Task: estimate the RPBE//r2SCAN+rVV10 result for the etch step F2(g) → F (on its neighbour Si and a further Si) + F (on its neighbour Si), with the surface's Si-Si parted (the first reaction of F2 near the Ge-Si dimer bond of (*Si)2(*SiF)GeF) on Si0.5Ge0.5(100)-(2×1) slab with every dimer atom bonded to a single F (starting geometry around one Ge atom: Ge-F bond of 1.74 Å, Ge-Si bonds of 2.40, 2.41 and 2.46 Å, in a cell of 1.22 nm²) (remark: not checked against measurements; one random arrangement of the alloy).
Answer: energy of adsorption before the reaction step (negative if bound) 0.23 eV and ΔE from the separated reactants to the product -5.21 eV

Task: estimate the ωB97M-V//r2SCAN+rVV10 result for the reaction O-SiMe2(NMe2)* + H2O → O-SiMe(NMe2)(OH)* + CH4 (co-reactant's ligand exchange; following O-H* + SiMe2(NMe2)2 → O-SiMe2(NMe2)* + HNMe2; the grafted Si is bonded to one O of the surface) on low-cristobalite SiO2(101) with 4.9 single silanol groups per square nanometre (1.63 nm² surface cell) (remark: not checked against measurements).
Answer: energy of adsorption before reaction, with negative values for bound states -0.69 eV, E_rxn (separated products vs. separated reactants) -1.10 eV, energy change from the separated reactants to the separated products, at the energetically preferred site found -1.38 eV, reaction energy to the adsorbed product state, referenced to the separated reactants, before desorption -1.28 eV and energy required to desorb the gaseous product 0.17 eV

Q: What does r2SCAN+rVV10 give for the reaction Al(CH3)3(g) → Al(CH3)2* + CH3* (dissociative adsorption) at two bonded surface atoms (bare Si and bare Si) on H/Si(110) surface, H-covered everywhere but the reaction site (1.25 nm² surface cell) (remark: not checked against measurements)?
A: The energy of adsorption before reaction, with negative values for bound states is -0.81 eV and the ΔE_rxn from the separated reactants to the product is -2.67 eV.

Q: What does rev-vdW-DF2//r2SCAN+rVV10 give for the reaction SiH3CH3(g) → SiH2CH3* + H* (dissociative adsorption) at the two atoms of one dimer (bare Si and bare Si) on adsorbate-free Si(001)-2×1 with one C atom on the nearest crystallographically similar top site not bonded to the site (2.36 nm² surface cell) (remark: not checked against measurements)?
A: The energy of adsorption before reaction, with negative values for bound states is -0.51 eV and the ΔE_rxn from the separated reactants to the product is -2.14 eV.